Calculated properties

4H-ZnS in P63mc by r²SCAN → ΔH_f -1.0 eV/atom; vs measured: ZnS (sphalerite, F-43m): formation enthalpy = -202.9 kJ/mol (298 K)
sodium bromide (100) on germanium selenide (100) by r2SCAN+rVV10 with HSE06 band edges → valence band offset E_v(film) − E_v(substrate) -1.99 eV, conduction band offset E_c(film) − E_c(substrate) 2.02 eV
sodium(100) deposited on barium stannate (100) by r2SCAN+rVV10 → minimum interfacial distance 2.42 Å, interface dipole (ID) -0.953 eV
aluminum arsenide (110) on beryllium telluride (110) by r2SCAN+rVV10 with HSE06 band edges → valence band offset E_v(film) − E_v(substrate) -0.247 eV, conduction band offset E_c(film) − E_c(substrate) -0.651 eV